{"compound": "RuCl4 adsorbed on Al-terminated RuAl(100) precovered with 5.6 Cl per nm²", "system": "1.07 nm² cell", "method": "rev-vdW-DF2", "remark": "the search may have missed a lower arrangement of the layer", "minimum adsorbate–surface Ru–Al distance [angstrom]": 2.77, "minimum adsorbate–surface Cl–Al distance [angstrom]": 2.24, "longest ruthenium-chlorine bond length in the adsorbate [angstrom]": 2.39}